hexagonal Al2In3Ti3 (space group P-62m) by r2SCAN+SOC → formation energy -0.27 eV per atom